{"formula": "reduced-density amorphous InGaZnO4 (ρ = 5.53 g cm⁻³)", "case": "O atom (bonded to 3 Ga; 3.96 Å from the defect) at interstitial H (charge -1; as a hydroxyl; nearest metals Zn at 2.4 Å, Zn at 2.6 Å, In at 2.8 Å, Zn at 3.2 Å and In at 3.3 Å)", "xc": "r2SCAN", "remark": "not checked against measurements; a learned potential made the glass; metals trap two of the electrons, and in HSE06 such forms are almost never as stable as charge +1; without the cell's charged background, about 0.2 eV higher per unit of positive charge; with the core hole its sign may differ", "initial-state O 1s binding-energy shift (relative to its element's mean in the defect-free film) [eV]": 0.35, "initial-state O 1s binding-energy shift (relative to the same atom without the defect) [eV]": 0.15}